* reaction Ru(EtCp)2* → Ru(EtCp)* + (EtCp)* on Ru(0001) precovered with 10.1 H per nm², periodic surface cell of 1.59 square nanometres: rev-vdW-DF2 (remark: this method missed its lab check on clean surfaces' barriers; the search may have missed a lower arrangement of the layer; any barrier to entering the layer is left out; DFT didn't follow the whole path) apparent activation barrier, referenced to the gas-phase reactant 0.24 eV
* the reaction SiH3F* → SiH3* + F* on Ir(111): r2SCAN+rVV10//rev-vdW-DF2 (remark: the same calculation in rev-vdW-DF2 missed its lab check; it probably has a faster way to split; only an estimate, as no saddle converged; a reactant or product has no intact minimum) apparent activation barrier, referenced to the gas-phase reactant -0.33 eV
* reaction Rh(acac)3* → Rh(CH3C(O)CHC(CH2)O)(acac)2* + H* on Rh(111) precovered with 23.5 B per nm², 1.57 nm² cell, acac: acetylacetonate: rev-vdW-DF2 (remark: this method missed its lab check on clean surfaces' barriers; the layer has a lower arrangement that the search missed; the surface itself rearranges; the search may have missed a lower arrangement of the layer) apparent activation barrier, referenced to the gas-phase reactant -0.66 eV
* the reaction HCOOH* → COOH* + H* on Mo(110) precovered with 2.7 CH2CHCH2 per nm², 1.12 nm² cell: r2SCAN+rVV10//rev-vdW-DF2 (remark: the same calculation in rev-vdW-DF2 missed its lab check on clean surfaces' barriers; any barrier to entering the layer is left out) apparent activation barrier, referenced to the gas-phase reactant -1.38 eV